{"formula": "GaAlO₃", "sg": "R3̄", "xc": "MACE-MPA-0 (machine-learned potential)", "ΔE vs. R32 order [meV per atom]": -1.406}